[r2SCAN] tetragonal MgBePb2P4 [I-4, No. 82] (remark: doubtful): conduction-band effective mass = 0.22 mₑ
[mTASK] monoclinic Mg2Ge2PSb3 [C2, No. 5] (remark: doubtful): conduction-band effective mass = 0.45 mₑ
[optB88-vdW] trigonal SrMn2F6 [P-31m, No. 162]: conduction-band effective mass = 0.53 mₑ
[rev-vdW-DF2] monoclinic Ga8Te5Se2S [Pm, No. 6]: conduction-band effective mass = 0.17 mₑ
[optB86b-vdW] tetragonal AgBGeO4 [I-4, No. 82]: conduction-band effective mass = 0.39 mₑ
[HISS] LaPtI [P-3m1]: conduction-band effective mass = 1.04 mₑ
[WC] monoclinic Ag2Ga2SSe3 [C2, No. 5]: conduction-band effective mass = 0.08 mₑ
[SCAN+rVV10] tetragonal Cs2SnCl4I2 [I4/mmm, No. 139]: conduction-band effective mass = 0.49 mₑ
[r2SCAN] Pb2HgS2I2 [C2/m]: conduction-band effective mass = 0.39 mₑ
[HISS] tetragonal Cs3Ag2Cl3Br2 [I4/mmm, No. 139]: conduction-band effective mass = 0.36 mₑ
[PBEsol+D3] Tl2HgSe2 [Pbam]: conduction-band effective mass = 0.30 mₑ
[vdW-DF3-opt2] trigonal Sc2AlB3N6 [P31m, No. 157]: conduction-band effective mass = 1.22 mₑ
[r2SCAN] cubic Ca4PoTe3 [Pm-3m, No. 221]: conduction-band effective mass = 0.36 mₑ
[PBEsol] hexagonal KSrSb [P63/mmc, No. 194] (remark: doubtful): conduction-band effective mass = 0.30 mₑ
[r2SCAN+rVV10] monoclinic WO2Cl2 [Cc, No. 9], nanosheet, 2-layer-thick film: conduction-band effective mass = 0.52 mₑ
[HLE17] trigonal BiSeBr [P3m1, No. 156], nanosheet, 2-layer-thick film: conduction-band effective mass = 0.33 mₑ
[PBEsol] monoclinic Ag3Sc2AlO6 [C2/m, No. 12]: conduction-band effective mass = 0.55 mₑ
[rVV10] SbAsTe3 [Pnma]: conduction-band effective mass = 0.10 mₑ
[HSEsol] hexagonal Cs2NaAs [P63/mmc, No. 194]: conduction-band effective mass = 0.16 mₑ
[LDA] monoclinic Ca2V2O7 [C2/m, No. 12] (remark: doubtful): conduction-band effective mass = 1.83 mₑ
[vdW-DF-cx] monoclinic Cd3ZnTe2Se2 [C2, No. 5]: conduction-band effective mass = 0.06 mₑ
[r2SCAN] monoclinic SrGaNbO5 [C2/c, No. 15]: conduction-band effective mass = 0.94 mₑ
[r2SCAN] orthorhombic HfMo2O8: conduction-band effective mass = 0.94 mₑ
[r2SCAN+D3(BJ)] monoclinic Ba5SrS3I6 [Cm, No. 8] (remark: doubtful): conduction-band effective mass = 0.86 mₑ
[r2SCAN+D3(BJ)] Ga2SeS [Pm] (remark: doubtful): conduction-band effective mass = 0.40 mₑ
[optB88-vdW] orthorhombic ordered Cd0.25Zn0.75Te [Pmm2, No. 25]: conduction-band effective mass = 0.07 mₑ
[AM05] triclinic NbV3O10 [P1, No. 1] (remark: doubtful): conduction-band effective mass = 1.88 mₑ
[r2SCAN] monoclinic Au2HgSiSTe3 [Cm, No. 8] (remark: doubtful): conduction-band effective mass = 0.25 mₑ
[rVV10] monoclinic Mg2VI6 [C2/m, No. 12], nanosheet, 2-layer-thick film: conduction-band effective mass = 1.59 mₑ
[PBEsol] monoclinic SrCaNi4F12 [C2/m, No. 12] (remark: doubtful): conduction-band effective mass = 5.26 mₑ
[GFN1-xTB (tight binding)] orthorhombic ordered Si0.25Ge0.75C [Amm2, No. 38]: conduction-band effective mass = 0.33 mₑ
[r2SCAN+rVV10] trigonal PbMn2Cl6 [P-31m, No. 162] (remark: doubtful): conduction-band effective mass = 1.23 mₑ